r2SCAN predicts that Ba5PbTa36O96 (space group C2) has a magnetization M of 0.00 μB/atom.